| compound | symmetry | functional | volume [Å³/atom] |
|---|---|---|---|
| Zn16TcSi15O48 | #1 | r2SCAN | 11.1 |
| La9In3O2 | #164 | r2SCAN | 28.8 |
| NdCo2Ge2 | #139 | r2SCAN | 16.7 |
| Sc5AsSe5 | C2/m | r²SCAN+rVV10 | 21.7 |